Sn₃SiSSe₇ (space group P1, triclinic) was studied in DFT (PBE) (remark: doubtful), where its directional harmonic mean hole mass ⟨1/mh*⟩⁻¹ equals 0.670 m0.
Within RPBE, Be₃ZnSSe₃ (space group R3m, rhombohedral) is found to have a directional harmonic mean hole mass ⟨1/mh*⟩⁻¹ of 0.404 m0.
CsMgBr₃ (space group R3̄m, rhombohedral) was studied in DFT (r2SCAN), where its directional harmonic mean hole mass ⟨1/mh*⟩⁻¹ equals 1.291 m0.
Sc₂AlIn₃N₆ (space group C2/m, monoclinic) was studied in DFT (PBE), where its directional harmonic mean hole mass ⟨1/mh*⟩⁻¹ equals 0.483 m0.
K5Cl3Br2 (space group C2/m) was studied in DFT (PBE), where its directional harmonic mean hole mass ⟨1/mh*⟩⁻¹ equals 1.908 m0, its Voigt–Reuss–Hill shear modulus equals 8.64 GPa, its Hill-averaged Young's modulus equals 21.87 GPa, its VRH Poisson's ratio equals 0.266 and its longitudinal acoustic velocity (polycrystalline average) equals 3.473 km/s.
SnPtSSe₃ (space group C2/m, monoclinic) was studied in GLLB-SC, where its directional harmonic mean hole mass ⟨1/mh*⟩⁻¹ equals 0.343 m0.
Within PBE+D3(BJ), a 2D sheet of Ga₂TeSe (space group R3m, rhombohedral) (3 monolayers) is found to have a directional harmonic mean hole mass ⟨1/mh*⟩⁻¹ of 1.209 m0.
Within rev-vdW-DF2, a 2D sheet of alpha-GeSe (thickness 1 layer) (remark: doubtful) is found to have a directional harmonic mean hole mass ⟨1/mh*⟩⁻¹ of 0.196 m0.